Computed values

| Compound | Symmetry | Theory | Result |
|---|---|---|---|
| DyGaO3 | Pnma | DFT-r2SCAN | average Dy Bader charge 2.20 e; average Ga Bader charge 1.99 e; average O Bader charge -1.40 e |
| K5OsO6 | C2/m | DFT-r2SCAN | average K Bader charge 0.83 e; average Os Bader charge 2.72 e; average O Bader charge -1.15 e |
| Y4AuC2S | P-6m2 | DFT-r2SCAN | average Y Bader charge 1.82 e; average Au Bader charge -1.21 e; average C Bader charge -2.29 e; average S Bader charge -1.48 e |
| monoclinic NaCo2AlF8 | P2/m, no. 10 | r²SCAN+U | average Na Bader charge 0.90 e; average Co Bader charge 1.57 e; average Al Bader charge 2.64 e; average F Bader charge -0.83 e |
| BaCu2P2 | I4/mmm | DFT-r2SCAN | average Ba Bader charge 1.25 e; average Cu Bader charge 0.21 e; average P Bader charge -0.84 e |
| Pd6BP | P-31c | DFT-r2SCAN | average Pd Bader charge -0.08 e; average B Bader charge 0.28 e; average P Bader charge 0.23 e |
| Y6Ag2S | P21/c | DFT-r2SCAN | average Y Bader charge 1.13 e; average Ag Bader charge -2.50 e; average S Bader charge -1.79 e |
| tetragonal NiPdZn6 | P4/mmm, no. 123 | DFT-r2SCAN | average Ni Bader charge -0.30 e; average Pd Bader charge -0.64 e; average Zn Bader charge 0.16 e |
| monoclinic Cu2Ge3Te4 | C2/m, no. 12 | r²SCAN+rVV10 | average Cu Bader charge 0.20 e; average Ge Bader charge 0.45 e; average Te Bader charge -0.43 e |
| orthorhombic Rb2BeTe2 | Ibam, no. 72 | r²SCAN+rVV10 | average Rb Bader charge 0.78 e; average Be Bader charge 1.53 e; average Te Bader charge -1.54 e |
| triclinic MoH5C9O3F3 | P1, no. 1 | r²SCAN+rVV10 | average Mo Bader charge 1.50 e; average H Bader charge 0.12 e; average C Bader charge 0.39 e; average O Bader charge -1.19 e; average F Bader charge -0.69 e |
| La2Pd3AgAl4 | P-4m2 | DFT-r2SCAN | average La Bader charge 1.55 e; average Pd Bader charge -2.30 e; average Ag Bader charge -1.32 e; average Al Bader charge 1.28 e |